{"formula": "Y₂MgPdO₆", "sg": "P2₁/c", "case": "conduction electrons", "xc": "HSE06 with spin–orbit coupling", "S (300 K, doping 1e+18 cm⁻³) [μV K⁻¹]": -679, "S (300 K, doping 1e+19 cm⁻³) [μV K⁻¹]": -481, "S (300 K, doping 1e+20 cm⁻³) [μV K⁻¹]": -286, "S (300 K, doping 1e+21 cm⁻³) [μV K⁻¹]": -114}
{"formula": "ZnRuTeO₆", "sg": "P4₂nm", "xc": "DFT (r2SCAN)", "rms displacement of Zn along c at 298 K [Å]": 0.060, "rms displacement of Zn perpendicular to c at 298 K [Å]": 0.075, "rms displacement of Ru along c at 298 K [Å]": 0.046, "rms displacement of Ru perpendicular to c at 298 K [Å]": 0.051, "rms displacement of Te along c at 298 K [Å]": 0.047, "rms displacement of Te perpendicular to c at 298 K [Å]": 0.051}
{"formula": "Cu₂NiSiO₅", "sg": "C2/m", "case": "at 600 K", "xc": "r2SCAN+U", "cubic-to-harmonic force ratio in percent at classical thermal displacements": 21, "percent 4-phonon contribution to τ⁻¹ of heat-carrying phonons": 26, "100 × κC/(κP + κC)": 23}
{"formula": "Ba2NiPtO6", "sg": "P-3m1", "case": "holes", "xc": "HSE06 with spin–orbit coupling", "S (900 K, doping 1e+18 cm⁻³) [μV K⁻¹]": 812, "S (900 K, doping 1e+19 cm⁻³) [μV K⁻¹]": 614, "S (900 K, doping 1e+20 cm⁻³) [μV K⁻¹]": 415, "S (900 K, doping 1e+21 cm⁻³) [μV K⁻¹]": 215}
{"formula": "CdAl₄As₄S", "sg": "R3m", "case": "at 600 K", "xc": "DFT (r2SCAN)", "Λ_median of heat-carrying phonons [nm]": 38, "median velocity of the phonons responsible for heat conduction [km s⁻¹]": 2.5, "median phonon scattering time for heat-carrying modes [ps]": 14}
{"formula": "BaSc₂Si₃O₁₀", "sg": "P2₁/m", "xc": "DFT (r2SCAN)", "Ba phonon band center [cm⁻¹]": 101, "Sc phonon band center [cm⁻¹]": 281, "Si phonon band center [cm⁻¹]": 591, "O phonon band center [cm⁻¹]": 494}
{"formula": "cubic BaNbO₃", "xc": "DFT (r2SCAN)", "vibrational Helmholtz free energy at 50 K [meV atom⁻¹]": 57, "vibrational Helmholtz free energy at 100 K [meV atom⁻¹]": 55, "vibrational Helmholtz free energy at 200 K [meV atom⁻¹]": 45, "vibrational Helmholtz free energy at 298 K [meV atom⁻¹]": 26, "vibrational Helmholtz free energy at 600 K [meV atom⁻¹]": -68, "vibrational Helmholtz free energy at 1000 K [meV atom⁻¹]": -251}
{"formula": "Na₅GaGe₂", "sg": "P2₁/m", "case": "conduction electrons", "xc": "r2SCAN with spin–orbit coupling", "remark": "The undoped crystal's own electrons and holes change the coefficient by 10 μV/K or more up to 10¹⁸ per cm³ at 600 K and up to 10¹⁹ at 900 K, and the second set's often at heavier doping and lower temperature too. Those values hang on the gap, and on giving electrons and holes the same relaxation time. r2SCAN usually makes a gap too narrow. HSE06 gives these bands a gap of 0.38 eV", "maximum S²σ/τ at 300 K for abs(S) ≥ 100 μV/K [×10¹⁰ W/(m K² s)]": 1.6}
{"formula": "Hf₆Co₇Al₁₆", "sg": "Fm3̄m", "xc": "DFT (r2SCAN)", "vibrational Helmholtz free energy at 50 K [meV atom⁻¹]": 44, "vibrational Helmholtz free energy at 100 K [meV atom⁻¹]": 42, "vibrational Helmholtz free energy at 200 K [meV atom⁻¹]": 29, "vibrational Helmholtz free energy at 298 K [meV atom⁻¹]": 7, "vibrational Helmholtz free energy at 600 K [meV atom⁻¹]": -101, "vibrational Helmholtz free energy at 1000 K [meV atom⁻¹]": -304}
{"formula": "Ga₂(HPO₃)₃", "sg": "P6₃/m", "case": "at 300 K", "xc": "DFT (r2SCAN)", "median group velocity vg of the heat carriers in the most thermally resistive direction [km s⁻¹]": 1.7, "median phonon lifetime (heat-carrying modes, minimum-κ direction) [ps]": 19}
{"formula": "Cu2Ti3O8", "sg": "C2/m", "case": "at 300 K", "xc": "DFT (r2SCAN)", "cubic-to-harmonic force ratio in percent at classical thermal displacements": 16, "percent 4-phonon contribution to τ⁻¹ of heat-carrying phonons": 16, "100 × κC/(κP + κC)": 26}
{"formula": "SnMoO₄", "sg": "Cmmm", "xc": "r2SCAN+U and HSE06", "frequency ω of the strongest infrared-active mode [cm⁻¹]": 453, "infrared intensity IIR of the strongest IR-active phonon [km/mol]": 2160, "total integrated IR intensity [km/mol]": 6515, "highest LO frequency of the IR-active modes [cm⁻¹]": 767}